First-principles data

compound	case	functional	remark	-2/-3 trap level above the Si<sub>0.5</sub>Ge<sub>0.5</sub> valence band edge [eV]	depth of the (-2/-3) level below the Si<sub>0.5</sub>Ge<sub>0.5</sub> conduction band minimum [eV]	thermodynamic charge-state transition energy (-2/-3) measured from the valence band top of amorphous SiO<sub>2</sub> [eV]	trap depth below the conduction band of amorphous SiO<sub>2</sub>, -2/-3 transition [eV]
near-interface Si vacancy in SiO<sub>2</sub>/Si<sub>0.5</sub>Ge<sub>0.5</sub>(001) with the Si<sub>0.5</sub>Ge<sub>0.5</sub> strained to match Si	depth in Si<sub>0.5</sub>Ge<sub>0.5</sub> = 4.9 Å relative to interface 1, first-shell neighbours 2×Ge, 2×Si	HSE06	one site in one model; one charge is only metastable; the defect moves or rebonds away from this site; a nearby site is lower; a lower state of another sort isn't counted; this method missed its lab check	0.86	-0.13	4.84	2.63